Task: estimate the r2SCAN+rVV10 result for a Br substitutional on Se (site 6 of 6) in HfZrPtSe6 (hafnium zirconium platinum selenide) in P3m1 (1 in every 24 substituted).
Answer: theoretical widest gap near the Fermi level 0.552 eV and theoretical gap between filled and empty levels 0.000 eV

Q: What does HSE06 hybrid DFT give for a (110) slab of InAu2Sb (indium gold antimonide) in P4/mmm (5.6 Å thin film)?
A: The theoretical band gap is 0.00 eV.

Task: estimate the OFR2 result for neutral antisite Se on the W sublattice (site 2 of 3) in TaW3S2Se6 in Pm (24 atoms per supercell).
Answer: density of states within about 0.4 eV of the Fermi level 0.190 states/eV per atom

Q: What does DFT (PBEsol) give for the Mg-Ga compound MgGa3 in Pm-3m?
A: The volume is 17.7 Å³ per atom.